Simulation summary

| crystal | space group | case | method | remark | result |
|---|---|---|---|---|---|
| monoclinic CoVO4 | P2/c | - | GGA-PBEsol | - | density of electronic states g(E) within roughly 0.4 eV on either side of the Fermi level 0.366 states/eV per atom |
| C6H12AgN2O8 | P-1 | +2.4% biaxial strain in the (001) plane | OFR2 | - | density of electronic states g(E) within roughly 0.4 eV on either side of the Fermi level 0.097 states/eV per atom |
| tetragonal Ti8Ru3Ag | P4/mmm | - | optB88-vdW | - | density of electronic states g(E) within roughly 0.4 eV on either side of the Fermi level 0.908 states/eV per atom |
| La8Sb3As2S3 | C2/m | -0.5% uniaxial strain along [001] | optB88-vdW | - | density of electronic states g(E) within roughly 0.4 eV on either side of the Fermi level 0.398 states/eV per atom |
| Mg4Hf4Cu3AgCd4 | P-43m | - | optB88-vdW | doubtful | density of electronic states g(E) within roughly 0.4 eV on either side of the Fermi level 0.397 states/eV per atom |
| monoclinic Ta4NbV3Fe4 | P2/m | - | GGA-PBEsol | - | density of electronic states g(E) within roughly 0.4 eV on either side of the Fermi level 1.180 states/eV per atom; isotropic shear modulus μ (Hill approximation) 80.18 GPa; polycrystalline Young's modulus (Hill) 216.5 GPa; Poisson's ratio (Hill) 0.350; speed of sound (longitudinal, polycrystalline) 5.400 km/s; isotropic aggregate V_S 2.595 km/s |
| rhombohedral RuCoSi4 | R-3m | at 20 GPa | TPSS | - | density of electronic states g(E) within roughly 0.4 eV on either side of the Fermi level 0.348 states/eV per atom |
| Sc5Ge3 | P63/mcm | +2.4% uniaxial strain along [1-100] | MS1 | - | density of electronic states g(E) within roughly 0.4 eV on either side of the Fermi level 0.585 states/eV per atom |
| monoclinic LiCuSnTe3 | P2_1/m | - | GGA-PBEsol | - | density of electronic states g(E) within roughly 0.4 eV on either side of the Fermi level 0.271 states/eV per atom |
| Zr4GaB | P4/mcc | on the lattice of Ta4GaB | v2-sregTM | doubtful: the average over energy may be far from the value at the Fermi level itself, and can even change the other way | density of electronic states g(E) within roughly 0.4 eV on either side of the Fermi level 0.839 states/eV per atom |
| monoclinic Ti5Mo3C2N2 | C2 | +6.75% shear strain between [100] and [010] | optB88-vdW | - | density of electronic states g(E) within roughly 0.4 eV on either side of the Fermi level 0.614 states/eV per atom |
| orthorhombic La2FeSn | Pnma | - | AM05 | - | density of electronic states g(E) within roughly 0.4 eV on either side of the Fermi level 1.093 states/eV per atom |